DFT results

RPBE on r2SCAN+rVV10 geometries gives the Cu(111)/w-AlN(0001)/Cu(111) capacitor in short circuit (8 cation planes thick, fcc Cu strained to fit the film, abrupt single-domain model) (remark: not checked against measurements) an out-of-plane internal field E_int in the film (positive if parallel to the polarization) of -2.1 MV/cm. PBEsol on r2SCAN+rVV10 geometries gives a shorted capacitor of polar (Pca21) Hf0.5Zr0.5O2 (001) between Si-ended CoSi2(001) electrodes (10 cation planes thick, ordered alloy, fluorite-type CoSi2 strained to fit the film, abrupt single-domain model, polarization counted from cubic fluorite) (remark: not checked against measurements; the electrode is strained by up to 5.1%) an out-of-plane internal field E_int in the film (positive if parallel to the polarization) of -0.1 MV/cm. RPBE on r2SCAN+rVV10 geometries predicts that an MFM capacitor at V = 0 (film: Pca21 Hf0.5Zr0.5O2 (001), both electrodes: W (110)) (8 cation planes thick, ordered alloy, bcc W strained to fit the film, abrupt single-domain model, polarization counted from cubic fluorite, with Ta in place of all the outermost cations and 1/2 O added for each outermost cation at its top interface, polarized away from the top interface) (remark: not checked against measurements) has an out-of-plane internal field E_int in the film (positive if parallel to the polarization) of 0.3 MV/cm. self-consistent HSE06 on r2SCAN+rVV10 geometries gives a shorted capacitor of polar (Pca21) ZrO2 (001) between Si-ended NiSi2(001) electrodes (8 cation planes thick, fluorite-type NiSi2 strained to fit the film, abrupt single-domain model, polarization counted from cubic fluorite) (remark: not checked against measurements; the electrode is strained by up to 5.8%; an electrode reconstructed; a hybrid is unreliable in the metal) an out-of-plane internal field E_int in the film (positive if parallel to the polarization) of -1.6 MV/cm.